Calculated properties

At the RPBE on r²SCAN+rVV10 geometries level, a shorted FeCAP made of (111)-oriented Pca21 HfO₂ and Ru(0001) electrodes (6 cation planes thick, hcp Ru strained to fit the film, abrupt single-domain model, polarization counted from cubic fluorite, with 1/2 N added for each outermost cation at its top interface, polarized toward the top interface) (remark: not checked against measurements; includes any change in the interface's reconstruction) shows an energy change from the stoichiometric interface (relative to N2 at 0 K, uncorrected) of -0.46 eV per N added.
According to LDA on r²SCAN+rVV10 geometries, a wurtzite AlN(0001) capacitor with short-circuited Pt(111) electrodes (8 cation planes thick, fcc Pt strained to fit the film, abrupt single-domain model, with 1 N added for each outermost cation at its top interface, polarized away from the top interface) (remark: not checked against measurements; an electrode reconstructed; an electrode reconstructed in the reference capacitor; includes any change in the interface's reconstruction) has an energy change from the stoichiometric interface (relative to N2 at 0 K, uncorrected) of 1.18 eV per N added.